{"compound": "direct CN dissociation (CN* → C* + N*) on N-covered Ir(111) with 5.8 N adatoms per nm² before reaction", "system": "A = 1.03 nm²", "method": "optB88-vdW//rev-vdW-DF2", "remark": "the same calculation in rev-vdW-DF2 missed its lab check on clean surfaces' barriers; the barrier may be too high, as the path starts above the reactants' lowest state", "activation barrier from the adsorbed reactant [eV]": 2.88, "reverse activation barrier from the separately adsorbed products [eV]": 1.52, "energy of the transition state less that on the clean surface, both relative to the gas [eV]": 1.48}
{"compound": "the reaction MoCp2Cl2* → MoCpCl2* + (Cp)* on Mo(110) precovered with 3.4 C2H5 per nm²", "system": "1.75 nm² cell", "method": "optB88-vdW//rev-vdW-DF2", "remark": "the same calculation in rev-vdW-DF2 missed its lab check on clean surfaces' barriers; an adsorbed state may be short-lived; it may split as it lands; only an estimate, as no saddle converged", "activation barrier from the adsorbed reactant [eV]": 0.79}
{"compound": "reaction Ru(cod)(CO)3* → Ru(cyclo[CCH2CH2CHCHCH2CH2CH])(CO)3* + H* on Ru(0001) precovered with 10.1 H per nm²", "system": "1.59 nm² cell, cod: 1,5-cyclooctadiene", "method": "r²SCAN+rVV10//rev-vdW-DF2", "remark": "the same calculation in rev-vdW-DF2 missed its lab check on clean surfaces' barriers; a bond is so stretched that an adsorbate may be little more than its pieces; a ligand is bound by another atom than usual; the barrier may be far too high, as the path may not begin at the reactant's lowest pose; the search may have missed a lower arrangement of the layer; only an estimate, as no saddle converged", "activation barrier from the adsorbed reactant [eV]": 0.41}
{"compound": "formation of Al(N(CH3)2)* and F* from Al(N(CH3)2)F* on the Al-terminated (10-11) facet of Ni2Al3", "method": "RPBE//rev-vdW-DF2", "activation barrier from the adsorbed reactant [eV]": 0.83}
{"compound": "CH3O(ads) → HCHO(ads) + H(ads) on RuAl(110) with mixed Al/Ru termination", "method": "optB88-vdW//rev-vdW-DF2", "remark": "the same calculation in rev-vdW-DF2 missed its lab check", "activation barrier from the adsorbed reactant [eV]": 0.75}
{"compound": "reaction cyclo[CCHCH2CHCHCHCHCH]* → cyclo[CCCH2CHCHCHCHCH]* + H* on Al/Cu-terminated θ-CuAl2(101)", "method": "r²SCAN+rVV10//rev-vdW-DF2", "remark": "the same calculation in rev-vdW-DF2 missed its lab check", "activation barrier from the adsorbed reactant [eV]": 1.22}
{"compound": "Ni(iPr-amd)2(ads) → Ni(CH3CH(CH2)NC(CH3)NCH(CH3)CH3)(iPr-amd)(ads) + H(ads) on C2H5-precovered (4.9 per nm²) Al/Ni-terminated NiAl(110)", "system": "1.64 nm² cell, iPr-amd: N,N'-diisopropylacetamidinate", "method": "r²SCAN+rVV10//rev-vdW-DF2", "remark": "the same calculation in rev-vdW-DF2 missed its lab check on clean surfaces' barriers; the barrier may be too high, as the path starts above the reactants' lowest state", "activation barrier from the adsorbed reactant [eV]": 2.12, "energy of the transition state relative to the gas-phase reactant [eV]": 1.13}
{"compound": "dissociation of adsorbed SiHCl3 into adsorbed SiHCl2 and Cl on CO-precovered Ni/Si-terminated NiSi(111) (8.6 CO/nm²)", "system": "A = 1.16 nm²", "method": "RPBE//rev-vdW-DF2", "remark": "the surface itself rearranges; the barrier may be too high, as the path starts above the reactants' lowest state; the layer rearranges into a higher form than its reference, and a lower one may exist; further bonds break past the saddle; the reactant is unbound in this method, so this means little", "activation barrier from the adsorbed reactant [eV]": 3.31}
{"compound": "elementary step CH4* + * → CH3* + H* on Rh(100)", "method": "RPBE//rev-vdW-DF2", "remark": "the reactant is unbound in this method, so this means little", "activation barrier from the adsorbed reactant [eV]": 0.75}
{"compound": "Hf(CH3O)(CH3)* dissociation into Hf(CH3)* + CH3O* on the silicon-terminated (210) surface of HfSi (b < c < a setting)", "method": "optB88-vdW//rev-vdW-DF2", "remark": "the same calculation in rev-vdW-DF2 missed its lab check", "activation barrier from the adsorbed reactant [eV]": 1.51}